Calculated properties

| formula | space group | case | method | remark | result |
|---|---|---|---|---|---|
| 4H-SiC | P63mc | B on C's site next to Mg on Si's site, 4H polytype, charge 0, spin 1/2, on the hexagonal site of Si and the quasi-cubic site of C, about C1 symmetry, nucleus: Mg with 3 C at 2.05 to 2.15 Å and 1 B at 2.29 Å, part of the defect, 2.15 Å from the atom with the most spin | r2SCAN on HSE06 geometries | this charge is never the stable one | magnesium-25 quadrupole coupling constant eQV_zz/h -20.1 MHz; spin-up minus spin-down electron count in the atom's Voronoi cell 0.035 electrons |
| a single Sn adatom at a B step (with a triangular microfacet) of Rh(111) | - | - | transition-state theory on RPBE with PBEsol's prefactor | the same calculation in r2SCAN+rVV10 missed its lab check on barriers; only a scale, as the barrier is under 3 kT | rate constant k(250 °C) per path for terrace hops 1.2e+11 s⁻¹; rate constant k(400 °C) per path for terrace hops 2.1e+11 s⁻¹ |
| step 1,3-cyclohexadiene* → cyclo[CH2CHCHCHCHCH]* + H* on Ru(0001) bearing a precoverage of 2.9 CH2CHCH2 per nm² | - | 1.02 nm² cell, chd: 1,3-cyclohexadiene | harmonic transition-state theory on optB88-vdW//rev-vdW-DF2 | the same calculation in rev-vdW-DF2 missed its lab check on clean surfaces' barriers; any barrier to entering the layer is left out; may be too fast, as any rise to the separated fragments isn't counted | log10 of the reactive sticking probability at 300 °C, assuming no blocking by the layer 0.0 |
| hydroxylated α-Al2O3(1-102) surface with 4.1 terminal and 4.1 bridging OH groups per nm² | - | loss peak (mostly the O-H stretch of OH bonded to Al) in the infrared difference spectrum (after less before, reacting groups only, field normal to the surface, 20 cm-1 line width) of the step O-H* + SiMe3(NMe2) → O-SiMe3* + HNMe2, lateral cell size 1.2 nm² | r2SCAN+rVV10 | not checked against measurements; the product may have lower forms | IR int. loss (normalized per cell, height-matched single line) 16 km/mol |
| a-In–Ga–Zn–O with cation ratio In:Ga:Zn = 10:1:1 | - | O atom (bonded to 2 In and 1 Zn; 3.46 Å from the defect) at an O vacancy holding two H (charge 0; as two H on metals; the missing O was bonded to 2 In and 1 Ga; nearest metals In at 1.8 Å, In at 2.1 Å, Ga at 2.9 Å, In at 3.2 Å and In at 3.5 Å) | r²SCAN | such values missed their lab check; a learned potential made the glass | C_Q(¹⁷O) 4.22 MHz; EFG tensor asymmetry 0.14 |
| zinc-blende InP | F-43m | interstitial C atom, neutral defect with 2 unpaired electrons | r2SCAN + T-matrix | not checked against measurements; leaves out scattering by the defect's spin or reorientation; rough, as an atom is too loosely held to be harmonic | lowest phonon resonance frequency (sharp or broad resonance) in the scattering phase shifts 1.4 THz |
| IrCp(CO)2 adsorbed on Ir(211) precovered with 5.5 H per nm² | - | 1.82 nm² cell | rev-vdW-DF2 | an adsorbate's ring lies on the surface, and has nearly left its metal | shortest adsorbate-surface Ir-Ir bond length 2.67 Å; closest C(ads)–Ir(surf) contact 2.03 Å; longest intra-adsorbate C-C bond length 1.52 Å; maximum Ir–C bond distance in the adsorbate 2.26 Å; maximum C–O bond distance in the adsorbate 1.18 Å |
| normal Si–N bond at the polar-face nitrided SiO2/4H-SiC interfaces | - | 0.3 Å into the amorphous SiO2 from interface 1, the Si face, (0001), of 4H-SiC against nitrided SiO2, total charge 0, reaction: among the atoms of Si-N + HCl, a step that breaks Si-C and Cl-H and forms Si-Cl, Si-C and N-H | r2SCAN+rVV10 | one path at one site in one model; not checked against measurements | energy of the reaction-path end point relative to the neutral site and HCl at infinite separation 0.00 eV |
| amorphous indium-zinc oxide (1:2 In:Zn) | - | Zn atom (bonded to 4 O; 3.20 Å from the defect) at interstitial H (charge -1; as H on metal; nearest metals Zn at 1.7 Å, Zn at 1.8 Å, In at 2.9 Å, Zn at 3.0 Å and Zn at 3.2 Å) | HSE06 on r2SCAN geometries | such values missed their lab check; a learned potential made the glass; usually not the lowest form at this charge | ⁶⁷Zn C_Q 44.7 MHz |
| amorphous In-Zn oxide (In:Zn = 5:1) | - | In atom (bonded to 6 O; 3.60 Å from the defect) at interstitial H (charge -1; as H on metal; nearest metals In at 1.8 Å, In at 1.9 Å, In at 2.1 Å, Zn at 3.1 Å and In at 3.4 Å) | r²SCAN | such values missed their lab check, which had only other elements; a learned potential made the glass; the structure isn't a minimum in HSE06; usually not the lowest form at this charge | indium-115 quadrupolar coupling C_Q 88 MHz; EFG tensor asymmetry 0.68 |
| amorphous gallium-zinc oxide (2:1 Ga:Zn) | - | O atom (bonded to 2 Ga and 1 Zn; 2.72 Å from the defect) at an O vacancy holding one H (charge +1; as H on metal; the missing O was bonded to 3 Ga; nearest metals Ga at 1.7 Å, Ga at 2.1 Å, Ga at 3.0 Å, Ga at 3.0 Å and Zn at 3.1 Å) | r²SCAN | such values missed their lab check; a learned potential made the glass | C_Q(¹⁷O) 4.41 MHz; EFG tensor asymmetry 0.83 |
| the reaction Ni(Me-amd)2* → Ni(CH3NC(CH3)NCH2)(Me-amd)* + H* on Ni/Si-terminated NiSi(111) precovered with 2.6 N(CH3)2 per nm² | - | 1.54 nm² cell, Me-amd: N,N'-dimethylacetamidinate | harmonic transition-state theory on rev-vdW-DF2 | this method missed its lab check on clean surfaces' barriers; the surface itself rearranges; the layer rearranges into a higher form than its reference, and a lower one may exist; only an estimate, as no saddle converged; may be too fast, as any rise to the separated fragments isn't counted | log10 of the reactive sticking probability at 300 °C, assuming no blocking by the layer 0.0 |
| amorphous indium-gallium oxide (1:5 In:Ga) | - | In atom (with a share of the trapped electrons; neighbours O at 2.11, 2.13, 2.18, 2.42 and 2.43 Å; nearest metal Ga at 2.63 Å; 3.1 Å from the defect) at interstitial H (charge -1; as a hydroxyl; nearest metals Ga at 2.5 Å, Ga at 2.5 Å, Ga at 2.6 Å, Ga at 2.6 Å and Ga at 2.9 Å) | HSE06 ΔSCF on r2SCAN geometries | not checked against measurements; a learned potential made the glass; metals trap two of the electrons, and in HSE06 such forms are almost never as stable as charge +1; includes a lasting rearrangement of the glass; without the cell's charged background, about 0.2 eV higher per unit of positive charge | ΔBE(In 3d) relative to the In mean in the defect-free film -0.54 eV |
| K atom inserted into amorphous Al3O3N | - | q = +1, cell-to-cell mean | RPA on r2SCAN's orbitals | not checked against measurements; a learned potential made the glass; a lower path may be missing; the glass settles at the lowest site, which raises the barrier; from 1 of 2 cells | barrier change versus r2SCAN for 10 Å migration from the most stable site 0.01 eV |
| hydroxylated α-cristobalite SiO2(101) (single silanols, 4.9 OH/nm²) | - | reaction O-H* + AlMe2Cl → O-AlMe2* + HCl (first ligand exchange), periodic cell with a 1.63 nm² cross section | rev-vdW-DF2//r2SCAN+rVV10 | not checked against measurements | ΔE_ads of the pre-reaction complex (negative when bound) -1.29 eV; reaction energy from separated reactants to separated products -0.69 eV; reaction energy ΔE from non-interacting reactants to adsorbed products, desorption not included -1.13 eV; desorption energy of the gas-phase product 0.44 eV |
| molybdenum on the aluminum site near the a-Al2O3/1L-MoS2 interface | - | layer: amorphous Al2O3, distance from interface 1: 2.3 Å, bonded atoms: 4 O | HSE06+D3(BJ) | one site in one model; includes a wider rearrangement of the stack; not converged with the cell's size; this method missed its lab check | effective Hubbard correlation energy U of the defect at charge +2 0.48 eV; effective Hubbard correlation energy U of the defect at charge +1 1.50 eV |
| wurtzite GaN | - | missing Ga atom adjacent to a substitutional Al impurity at the Ga site, spin magnetic moments of 2 and 1 μB in charge states -1 and -2, respectively | HSE | such values missed their lab check | relaxation energy in charge state -1, from the equilibrium geometry of charge state -2 0.53 eV; Huang–Rhys factor S for relaxation in charge state -1 from the geometry of charge state -2 12; effective phonon energy ħΩ in charge state -1, along the -1/-2 configuration coordinate 37 meV; relaxation energy in charge state -2, from the equilibrium geometry of charge state -1 0.59 eV; Huang–Rhys factor S for relaxation in charge state -2 from the geometry of charge state -1 13; effective phonon energy ħΩ in charge state -2, along the -1/-2 configuration coordinate 40 meV |
| Hf | P63/mmc | O interstitial at the (0001) I2 stacking fault | PBEsol on r2SCAN geometries | not checked against measurements | ΔE_seg, most favourable site in the fault, negative values favouring segregation -0.083 eV |
| CoCp2 adsorbed on bare hexagonal La2O3(0001) | - | coverage 0.83 per nm², intact | r2SCAN+rVV10 | - | E_def(surface) 0.26 eV; deformation energy of the adsorbate 0.01 eV; ΔE_int of the deformed adsorbate and slab -1.05 eV; E_ads,nl (nonlocal dispersion part of the adsorption energy) -0.45 eV |
| monoclinic HfO2 | - | substitutional Ta impurity at the Hf site adjacent to a substitutional Mg impurity at the Hf site, charge -2, spin 1/2, about C1 symmetry, nucleus: O with 1 Ta at 2.02 Å and 2 Hf at 2.06 to 2.11 Å, 2.02 Å from the atom with the most spin | r2SCAN on HSE06 geometries | - | ¹⁷O quadrupolar coupling constant C_Q -1.43 MHz; spin-up minus spin-down electron count in the atom's Voronoi cell 0.035 electrons |
| thermal ALD of MoSi2 on Si-terminated hexagonal MoSi2(10-11) from Mo(N(CH3)2)4, then SiCl4, then H2 | - | doses: 10 Pa for 2 s then 100 Pa for 10 s then 100 Pa for 10 s, with 5 s purges | a mean-field microkinetic model on r2SCAN+rVV10//rev-vdW-DF2 (worse than guessing on published processes) | this model missed its lab check; growth from the precursor alone may be false; the model has no sink for the precursor's carbon, so any that stays limits growth; saturation is unsure, as dense layers rebuild the surface; unlimited, CVD-like growth from an endless supply of gas, off the film's composition, with solid MoC favoured | net Mo loading per cycle at T = 100 °C 7.2 atoms/nm²; net Si loading per cycle at T = 100 °C 0.00 atoms/nm²; net Mo loading per cycle at T = 400 °C 120000 atoms/nm²; net Si loading per cycle at T = 400 °C 0.26 atoms/nm² |
| a-In–Ga–Zn–O with cation ratio In:Ga:Zn = 2:1:1 | - | O atom (bonded to 2 Ga and 2 Zn; 2.83 Å from the defect) at an O vacancy with one H 2.1 Å away (charge -1; as H on metal; the missing O was bonded to 2 Ga and 1 Zn; the metals nearest to the vacant site are Ga at 1.6 Å, Zn at 1.9 Å, Ga at 1.9 Å, Ga at 2.7 Å and Zn at 3.4 Å) | r²SCAN | not checked against measurements; a learned potential made the glass; it may ionize in a larger cell; metals trap two of the electrons, and in HSE06 such forms are almost never as stable as charge +1; without the cell's charged background, about 0.2 eV higher per unit of positive charge; with the core hole its sign may differ | O 1s binding energy shift without final-state effects, relative to the O average in the defect-free film 0.64 eV; change in the atom's initial-state O 1s binding energy on introducing the defect 0.23 eV |
| 2H-MoS2 (P63/mmc) with Cl on 1.56% of the S sites (5.8×10²⁰ cm⁻³) | - | bulk layered crystal, periodic array of neutral dopants, at the undoped r2SCAN+rVV10 lattice, site symmetry m, no spin-orbit coupling | LAK on r2SCAN+rVV10 geometries | not checked against measurements; another form is close in energy, and other methods may prefer it | VBM shift upon doping, with host-core alignment -0.013 eV; unfolded spectral weight of the valence band maximum 99 %; Cl contribution to the valence band maximum 0.2 %; VBM exchange splitting ΔE_ex (minority − majority) 0.019 eV; dopant-induced CB edge shift (host-core reference) -0.019 eV; retained spectral weight at the conduction band minimum (CBM) 75 % |
| Si atom inserted into amorphous NbN | - | seeded in the largest open-volume sites and relaxed, site-averaged | r²SCAN | this method missed its lab check; a learned potential made the glass; other atoms move most in some hops; the glass settled further at some sites; single hops understate the barrier to diffusion | migration barrier of the lowest-energy single hop, relative to its starting site 1.45 eV; saddle-point energy of the lowest-barrier hop relative to bulk Si 2.08 eV |